First-principles data

| crystal | symmetry | case | theory | result |
|---|---|---|---|---|
| Nb2 S5 | I4/mmm | 6 GPa | LDA | DOS within ~0.2 eV of EF 0.402 states/eV per atom |
| In1 Nb1 S2 Se2 | Pm | -0.75% uniaxial strain parallel to [001] | PBE+D3(BJ) | DOS within ~0.2 eV of EF 0.260 states/eV per atom; strain energy per atom 0.273 meV/atom; uniaxial stress σ (positive in tension) -0.517 GPa |